DFT results

γ-tellurium dioxide in P2$_1$2$_1$2$_1$, -1% [001] uniaxial strain by DFT-HSE06 -> longest O bond length in the first coordination shell 2.066 Å, average transverse strain 0.258 %
triclinic Mo$_2$Na$_8$N$_4$SO$_3$ in P1 by DFT-r2SCAN -> longest O bond length in the first coordination shell 1.894 Å
orthorhombic strontium pyrotantalate in Cmc2$_1$, -1.5% [010] uniaxial strain by DFT-r2SCAN -> longest O bond length in the first coordination shell 2.198 Å, average transverse strain 0.197 %
CH7N7O4 in Pc, -2% biaxial strain in the (001) plane by r2SCAN+D3(BJ) -> longest O bond length in the first coordination shell 1.246 Å
CF-type monocalcium aluminate, at p = 8 GPa by DFT-r2SCAN -> longest O bond length in the first coordination shell 1.953 Å, volumetric change -3.537 %
CaGe4O9 in C2, +1% biaxial strain in the (010) plane by DFT-r2SCAN -> longest O bond length in the first coordination shell 1.925 Å, ε$_⊥$ (normal to the (010) plane) -0.938 %
C14H24N2NiO15P4 in C2/c, at 2 GPa by rVV10 (remark: doubtful) -> longest O bond length in the first coordination shell 1.787 Å
C15Bi2O15W3 in P-1, at 2 GPa by r2SCAN+rVV10 -> longest O bond length in the first coordination shell 1.151 Å
orthorhombic SnSi$_2$O$_6$ in C222 by DFT-r2SCAN -> longest O bond length in the first coordination shell 1.615 Å
triclinic C$_{15}$H$_{10}$O$_2$ in P$\bar{1}$, at p = 0.5 GPa by r2SCAN+D3(BJ) -> longest O bond length in the first coordination shell 1.235 Å, volumetric change -3.283 %
triclinic C$_4$H$_6$N$_4$O$_3$Se$_2$ in P$\bar{1}$, biaxially strained by -0.8% in the (100) plane by r2SCAN+D3(BJ) -> longest O bond length in the first coordination shell 1.614 Å
orthorhombic TiMoZrHfO$_8$ in P222 by DFT-HSE06 -> longest O bond length in the first coordination shell 2.149 Å
α-oxygen, +1% [010] uniaxial strain by HSE06+D3 -> longest O bond length in the first coordination shell 1.209 Å, average transverse strain -0.297 %
orthorhombic carbon dioxide in Pbcn, at p = 8 GPa by HSE06+D3 -> longest O bond length in the first coordination shell 1.158 Å, volumetric change -30.78 %
orthorhombic In$_2$BiLaO$_6$ in Pmn2$_1$, biaxially strained by -1% in the (010) plane by DFT-PBEsol -> longest O bond length in the first coordination shell 2.552 Å, ε$_⊥$ (normal to the (010) plane) 1.021 %
PdO2F2 in P-1, +2.4% biaxial strain in the (100) plane by r2SCAN+D3(BJ) -> longest O bond length in the first coordination shell 1.290 Å, ε$_⊥$ (normal to the (100) plane) -2.946 %